Computed values

| crystal | symmetry | case | method | remark | Fermi contact term for ⁶⁹Ga [MHz] | anisotropic part (A∥ − a_iso)/2 of the ⁶⁹Ga hyperfine interaction [MHz] |
|---|---|---|---|---|---|---|
| wurtzite GaN | P63mc | F on N's site, charge +1, spin 1/2, about Cs symmetry, nucleus: Ga with 3 N at 1.90 to 1.91 Å and 1 F at 2.07 Å, 3.44 Å from the atom with the most spin, mean of 2 alike | DD-PBE0 on HSE06 geometries | this charge is never the stable one; the isotropic part lacks core polarization | 63.2 | 9.40 |